Calculated properties

formula & symmetry & case & theory & remark & result \\
\hline
Bi$_2$InSbS$_2$Te$_4$ & - & Zr incorporated on the Bi sublattice (site 2 of 2) in a sheet, 1 in 4 & PBEsol & doubtful: the moment doesn't fit the electron count, so bands are partly filled on this k-mesh & net magnetic moment of the simulation cell (spin only) 0.773 μB; maximum site-projected spin moment 0.135 μB \\
MnZrO$_3$ & R3c & Ga incorporated on the Mn sublattice, 1 in 8 & PBE & - & net magnetic moment of the simulation cell (spin only) 4.002 μB; maximum site-projected spin moment 3.951 μB \\
tetragonal GeO$_2$ & - & N incorporated on the O sublattice, 1 in 16 & SCAN & - & net magnetic moment of the simulation cell (spin only) 1 μB; maximum site-projected spin moment 0.638 μB \\
NiO & R-3m & Fe incorporated on the Ni sublattice, 1 in 14 & PBE & doubtful: the moment doesn't fit the electron count, so bands are partly filled on this k-mesh & net magnetic moment of the simulation cell (spin only) 2.201 μB; maximum site-projected spin moment 3.479 μB \\
ordered Ga$_{0.5}$Al$_{0.5}$P & R3m & Sn incorporated on the P sublattice (next to 3 Al and 1 Ga), under +4.5% of biaxial strain in the (0001) plane ({111} on the underlying cubic axes), 1 in 14 & PBE & - & net magnetic moment of the simulation cell (spin only) 0.926 μB; maximum site-projected spin moment 0.114 μB \\
ScGe2SbTe5 & P3m1 & neutral Te vacancy (next to 3 Sc), 36-atom cell & LDA & doubtful & net magnetic moment of the simulation cell (spin only) 0.000 μB \\
ordered Mg$_{0.5}$Zn$_{0.5}$O & R-3m & N incorporated on the O sublattice, 1 in 14 & PBE+D4 & - & net magnetic moment of the simulation cell (spin only) 1 μB; maximum site-projected spin moment 0.324 μB \\
AlBN2 & R3m & neutral N vacancy (site 1 of 4), 32-atom cell & PBEsol & doubtful: the moment doesn't fit the electron count, so bands are partly filled on this k-mesh & net magnetic moment of the simulation cell (spin only) 0.879 μB; maximum site-projected spin moment 0.075 μB \\
BiInC3N6 & R3c, No. 161 & Bi-site Sn (Sn_Bi), 1 out of 4 & PBE+D3 & - & net magnetic moment of the simulation cell (spin only) 1 μB; maximum site-projected spin moment 0.266 μB \\
La$_2$Y$_2$Lu$_2$O$_9$ & P3m1 & N incorporated on the O sublattice (next to 3 La and 1 Lu), 1 in 27 & r2SCAN & - & net magnetic moment of the simulation cell (spin only) 1 μB; maximum site-projected spin moment 0.556 μB \\
LiCa3MgB3N6 & R-3m & C substituting for N, 1 in 12 & r2SCAN & - & net magnetic moment of the simulation cell (spin only) 1 μB; maximum site-projected spin moment 0.196 μB \\
Na$_2$NiO$_2$ & Immm & neutral Ni vacancy, 35-atom cell & AM05 & - & net magnetic moment of the simulation cell (spin only) 2 μB; maximum site-projected spin moment 0.361 μB \\
Na3Cl2I & P-3m1 & Te substituting for I, under +2.4% of biaxial strain in the (0001) plane (on the ordered crystal's own axes), 1 in 4 & RPBE+D3 & doubtful & net magnetic moment of the simulation cell (spin only) 0.990 μB \\
Sc$_2$YInO$_6$ & R3 & neutral interstitial Sc, 40-atom cell & PBEsol & - & net magnetic moment of the simulation cell (spin only) 1 μB; maximum site-projected spin moment 0.130 μB \\
ordered Sn$_{0.25}$Si$_{0.75}$C & P-43m & P incorporated on the Sn sublattice, 1 in 4 & PBEsol & doubtful & net magnetic moment of the simulation cell (spin only) 0.373 μB; maximum site-projected spin moment 0.008 μB \\
YLuO3 & R32 & neutral Y vacancy, 30-atom cell & PBE & - & net magnetic moment of the simulation cell (spin only) 2.999 μB; maximum site-projected spin moment 0.603 μB \\